Formula & Symmetry & System & Functional & Remark & Result \\
\hline
CH3O adsorbed on Rh(111) precovered with 1.3 acac per nm² & - & 1.57 nm² cell, acac: acetylacetonate & optB88-vdW//rev-vdW-DF2 & the same calculation in rev-vdW-DF2 missed its lab check on clean surfaces & E_f [CH4(g)/H2O(g)/H2(g) reference] 0.73 eV \\
2×1 reconstructed Si0.5Ge0.5(100) surface, each dimer atom bearing one H, with Cl substituted for H at a density of 4.9 per square nanometre & - & recoil ejection of GeCl from the surface, kick along the outward normal to the group GeCl as a whole, which has 2 Ge-Ge and 1 Ge-Si bonds to the surface and whose Ge lies 2.06 Å below the highest atom, 1.22 nm² cell at 0 K & r²SCAN & not checked against measurements & single-point removal energy of neutral GeCl with no geometry optimization 5.09 eV \\
Ta & Im-3m & bound vacancy–bromine pair, Br next to 11 Ta & RPBE on rescaled r2SCAN geometries & not checked against measurements & Eb of interstitial Br to the vacancy (no ZPE, Eb > 0 for attraction) 4.74 eV; Eb(Br–vacancy) for interstitial Br (positive = bound, incl. r²SCAN ZPE) 4.77 eV \\
alpha-SnO & P4/nmm & F–vacancy defect pair (F_O–V_Sn), charge -1 & r²SCAN & such values missed their lab check, which had only other elements & initial-state chemical shift of the Sn 3d binding energy with respect to the defect-free host, averaged over 2 atoms located 2.8 Å from the center of the defect -0.16 eV; Sn 3d initial-state CLS (binding-energy scale, perfect-crystal reference) of one atom at a distance of 3.0 Å from the defect centre -0.02 eV; mean Sn 3d BE shift vs. defect-free bulk in the initial-state approximation (2 atoms 3.8 Å from the defect centre, lower-valued of 2 groups at this distance) -0.46 eV; initial-state Sn 3d core-level binding energy shift relative to the pristine crystal for an atom 3.8 Å from the defect center (higher value of 2 inequivalent site types at that distance) -0.12 eV; Sn 3d initial-state CLS (binding-energy scale, perfect-crystal reference) of one atom at a distance of 3.9 Å from the defect centre -0.13 eV; Sn 3d initial-state CLS (binding-energy scale, perfect-crystal reference) of one atom at a distance of 4.0 Å from the defect centre -0.33 eV \\
HfSiO4 & I41/amd & P on Si's site next to Y on Hf's site, charge -2, atom: Y with 8 O at 2.22 to 2.39 Å, part of the defect & r²SCAN & - & ground-state q_Bader(Y) 2.29 e \\
bare Cu2O(111) & - & reaction TiCl4 → TiCl3* + Cl* (dissociative adsorption), 1.24 nm² cell & RPBE//r2SCAN+rVV10 & not checked against measurements; other bonds change too & final-state energy referenced to the separated reactants -0.99 eV \\
amorphous In-Ga mixed oxide with a molar In-to-Ga ratio of 1:1 & - & O atom (neighbours Ga at 1.87 Å (which has 4 O), In at 2.22 Å (6 O), In at 2.23 Å (5 O), In at 2.45 Å (6 O)), defect-free, quenched sample 5, 1 eV broadening, energy scale calibrated to ZnO's measured peak & r2SCAN with a full core hole & such values missed their lab check; a learned potential made the glass & oxygen K-edge XAS onset (0.25 Mb cross-section threshold) 531.93 eV; E_centroid (O K-edge XAS, 528–548 eV) 538.48 eV; O K-edge XANES peak energy (peak 1 of 4) 533.6 eV; O K-edge NEXAFS peak energy (2nd peak out of 4) 535.9 eV; oxygen K-edge NEXAFS peak position (3rd peak out of 4) 537.7 eV; position of the 4th of 4 absorption peaks at the O K edge 547.4 eV \\
one Zr adatom on unsupported monolayer 1H-MoS2 with both S sites of one vertical column occupied by O & - & at the transition state for passing through & r2SCAN+rVV10 & - & out-of-plane distance from the centre plane of the sheet 0.62 Å; Zr Bader charge 1.96 e; Hirshfeld spin moment of Zr 0.00 μ_B; net spin moment 0.0 μ_B; closest Zr–O distance 1.97 Å; closest Zr–Mo distance 2.56 Å \\
amorphous SiO2 with 4.1 F per nm² & - & surface O atom (bonded to 2 Si, and to Hf of the adsorbate; 0.5 Å below the adsorbate-free surface's top heavy atom) beside intact adsorbed HfCp(NMe2)3, coverage 0.69 per nm² & PBEsol ΔSCF on r2SCAN+rVV10 geometries & its lab check passed, but had no case like this; one small patch, and a learned potential made the glass; the surface is metastable, as it has a lower form & O 1s core ionization energy (relative to the vacuum level of the surface with no adsorbate, calibrated using one experimental peak) 538.07 eV; O 1s chemical shift referenced to the substrate's own O 1s line -0.70 eV \\
perovskite SrZrO3 with 1 Si for Zr in 8 formula units & - & stress-free, space group R-3, pseudocubic axes a ≤ b ≤ c, single domain at 0 K and fixed strain & LDA & not checked against measurements & εr along c between E = −1 and +1 MV/cm 46.2; induced polarization along c at 1 MV/cm 4.00 μC/cm²; dielectric energy density at an applied field of 1 MV/cm in the c direction 1.97 J/cm³ \\
rutile SnO2 & P42/mnm & Cu at the Sn position (Cu_Sn), charge 0, spin 3/2, about C2v symmetry, nucleus: Cu with 6 O at 1.92 to 2.08 Å, part of the defect and with the most spin & r2SCAN on HSE06 geometries & the ground state is unsure & local spin population from Voronoi analysis 1.033 electrons \\
amorphous In-Zn mixed oxide with a molar In-to-Zn ratio of 2:1 & - & O atom (bonded to 3 In and 1 Zn at 2.12 to 2.27 Å), defect-free, quenched sample 7 & r2SCAN with semicore states & such values missed their lab check; a learned potential made the glass & electric quadrupole coupling constant C_Q of the O-17 nucleus -2.72 MHz \\